Calculated properties

According to HSE06, the P–N complex (P_Si–Nᵢ) in 4H-SiC (4H polytype, charge +1, spin 1/2, on the quasi-cubic site of Si, about C1 symmetry, nucleus: Si with 4 C at 1.82 to 1.89 Å, 1.82 Å from the atom with the most spin) (remark: the isotropic part lacks core polarization) has a ²⁹Si principal hyperfine coupling constant (smallest in magnitude) of 30.5 MHz, a ²⁹Si principal hyperfine coupling constant (intermediate in magnitude) of 31.1 MHz and a largest-magnitude principal value of the ²⁹Si hyperfine tensor of 34.3 MHz.